crystal  symmetry  system  theory  remark  smallest-magnitude principal value of the ⁸⁹Y hyperfine tensor [MHz]  intermediate-magnitude principal value of the ⁸⁹Y hyperfine tensor [MHz]  largest-magnitude principal value of the ⁸⁹Y hyperfine tensor [MHz]
cubic Y2O3  Ia-3  Ca on Y's site next to N on O's site, charge +1, spin 1/2, on the Y site with 6 O at a mean 2.28 Å, about C1 symmetry, nucleus: Y with 6 O at 2.24 to 2.35 Å, 5.01 Å from the atom with the most spin  hybrid DFT (HSE06)  the isotropic part lacks core polarization  -1.44  -1.48  -1.99